First-principles data

Mn2Cu4SiGeS8 in Pm
functional: DFT-r2SCAN
hole mass (harmonic mean over directions): 0.613 m_e
largest spin moment on one atom: 4.338 μB
energy of mixing from Cu2MnGeS4 and Cu2MnSiS4 in the Pmn21 structure: 0.726 meV/atom

SnGeBi4Te8 in P-1
functional: DFT (LDA)
hole mass (harmonic mean over directions): 0.090 m_e

MoSTe in Cm, sheet, 3 layers
functional: DFT (LDA)
hole mass (harmonic mean over directions): 1.845 m_e

Ca2SbCl in P3m1
functional: DFT (LDA)
remark: doubtful
hole mass (harmonic mean over directions): 0.790 m_e

SnHf4GeSi2O16 in P-4m2
functional: DFT-PBEsol
remark: doubtful
hole mass (harmonic mean over directions): 3.030 m_e

ScInN2 in Pmmn
functional: DFT (LDA)
hole mass (harmonic mean over directions): 0.570 m_e

Bi2Sb2SeTe5 in Pm, 2D sheet, 1-layer-thick film
functional: r2SCAN+D3(BJ)
remark: doubtful
hole mass (harmonic mean over directions): 0.559 m_e

SnHfGe2Si4O16 in C2
functional: DFT-PBEsol
hole mass (harmonic mean over directions): 3.572 m_e

PdAs2 in C2/c
functional: DFT-PBE
hole mass (harmonic mean over directions): 0.198 m_e

SnMg2O2Se2 in Cm
functional: DFT-PBEsol
remark: doubtful: the gap is so narrow that the bands may be inverted
hole mass (harmonic mean over directions): 0.534 m_e

Ga2InAlS6 in R3
functional: DFT (LDA)
hole mass (harmonic mean over directions): 0.591 m_e
shear modulus (Hill average): 36.09 GPa
Young's modulus (Hill average): 96.68 GPa
highest zone-centre vibration of the computed cell: 386.0 cm⁻¹
energy of mixing from InGaS3 and AlGaS3 in the R3c structure: 1.572 meV/atom
Poisson's ratio (Hill average): 0.339

NaSbTeSe in P2/m
functional: DFT-PBEsol
remark: doubtful
hole mass (harmonic mean over directions): 0.539 m_e

Mg3CdS3Se in R3m
functional: r2SCAN+rVV10
hole mass (harmonic mean over directions): 0.624 m_e

ZrHf2S3Se3 in Cm
functional: DFT (LDA)
hole mass (harmonic mean over directions): 0.248 m_e

AlScBi2O6 in I4/m
functional: DFT-PBE
hole mass (harmonic mean over directions): 1.008 m_e

AlScO3 in C2/m
functional: DFT-PBEsol
remark: doubtful
hole mass (harmonic mean over directions): 2.182 m_e